Calculated properties

Compound & Symmetry & System & Functional & Remark & Result \\
\hline
Zr in fcc Rh at the Σ = 11 symmetric tilt boundary, GB plane (113), rotation axis [1-10] & - & 0.84 nm² per solute atom & RPBE & the same calculation in r2SCAN missed its lab check & solute binding energy at the most stable site relative to a substitutional site in bulk Rh, negative if bound -0.26 eV \\
Pd2Al3 & P-3m1 & free-standing 1.25 nm diameter [0001] nanowire, 40 atoms per repeat, as Al24Pd16 & PBEsol on rescaled r2SCAN geometries & not checked against measurements & excess energy with respect to bulk at 0 K 0.520 eV atom⁻¹; excess energy per unit nominal surface area at 0 K 1.65 J m⁻² \\
amorphous InGaZnO_x (In/Ga/Zn molar ratio 4/1/1) & - & mean spectrum of 8 random O atoms, undefected host, quenched structure no. 7, broadening width 1 eV, energies corrected to reproduce the experimental peak in ZnO & r2SCAN with a full core hole & not checked against measurements; a learned potential made the glass & absolute height of the 1st of 2 peaks in the oxygen K-edge absorption spectrum 0.91 Mb; absolute height of the 2nd of 2 peaks in the oxygen K-edge absorption spectrum 0.74 Mb \\
MgZnSe2 & P-4m2 & Rh on Mg's site, an ordered alloy & HSE06 & - & zero-phonon line for hole capture in charge state -1 2.26 eV; reorganization energy for hole capture by the q = -1 defect 0.41 eV; mean phonon energy E$_{ph}$ for capture of a hole by the -1 charge state 20 meV; HR factor S, lower limit (h⁺ capture, charge state -1) 20.1; ΔE$_{b}$ (classical, nonradiative hole capture, q = -1) 2.11 eV; peak photon energy emitted if hole capture by the -1 charge state is radiative 1.85 eV \\